ωB97X-D3(BJ) predicts that gaseous POCl3⁻ (doublet, anion of: phosphoryl chloride) has a minimum Hirshfeld atomic spin population ρ_s(Cl) of 0.10 and a most positive spin population of an individual chlorine atom from Hirshfeld analysis of 0.26. ωB97X-D3(BJ) gives gaseous BMeCl2⁺ (doublet, cation of: dichloro(methyl)borane) a minimum Hirshfeld atomic spin population ρ_s(Cl) of 0.10 and a most positive spin population of an individual chlorine atom from Hirshfeld analysis of 0.25. ωB97X-D3(BJ) predicts that gaseous Si(nBu)Cl3⁻ (doublet, anion of: butyltrichlorosilane) has a minimum Hirshfeld atomic spin population ρ_s(Cl) of 0.05 and a most positive spin population of an individual chlorine atom from Hirshfeld analysis of 0.17.